DFT results

GGA-PBEsol predicts that CsPCl6 in #216 has an isotropic shear modulus μ (Hill approximation) of 1.95 GPa, a VRH-averaged elastic modulus E of 5.24 GPa, a second-order elastic constant C11 of 6.95 GPa, a second-order elastic constant C12 of 4.75 GPa and a second-order elastic constant C44 of 2.87 GPa.